Computed values

- La1 Pt3 Sb1 (space group I4mm, no. 107): PET-OMat-S (machine-learned potential) (remark: without LO-TO splitting) top zone-centre optical mode 219 cm-1
- Al3 Au2 Hf3 Ir1 (space group P-62m, no. 189): PET-OMAD-S (machine-learned potential) (remark: without LO-TO splitting) top zone-centre optical mode 363 cm-1
- Al2 Fe3 (space group Fdd2, no. 43): MEAM (force field) (remark: without LO-TO splitting) top zone-centre optical mode 332 cm-1
- Ag4 Hf1 Sc1 (space group P4/mmm, no. 123): PET-OMAD-S (machine-learned potential) (remark: without LO-TO splitting) top zone-centre optical mode 224 cm-1
- Ag1 Sc1 Sr1 Te3 (space group P2₁/m, no. 11): PET-OMat-S (machine-learned potential) (remark: without LO-TO splitting) top zone-centre optical mode 213 cm-1
- Co1 Pt4 (space group I4/m, no. 87): PET-OMat-S (machine-learned potential) (remark: without LO-TO splitting) top zone-centre optical mode 173 cm-1
- In1 Pd1 Pt1 Zr1 (space group F-43m, no. 216): DFT (PBEsol) (remark: without LO-TO splitting) top zone-centre optical mode 167 cm-1
- ordered MgSe₀.₈Te₀.₂ (space group I-4m2, no. 119): DFT (PBEsol) (remark: without LO-TO splitting) top zone-centre optical mode 317 cm-1